Calculated properties

When Mn at the Σ5 CSL twist boundary on the (001) plane of fcc Ir (substitutional solute on the Ir site, 1.35 atoms nm⁻²) is calculated with PBEsol, the magnetic moment of the Mn solute is 3.26 μ_B.
We ran PBEsol on Mn at the Σ7(321)[1̄11] symmetric tilt GB in bcc Mo (substitutional solute on the Mo site, 2.69 atoms nm⁻²) (remark: the solute changed the boundary's structure; the functionals differ on the solute's moment) and found that its magnetic moment of the Mn solute is 0.83 μ_B.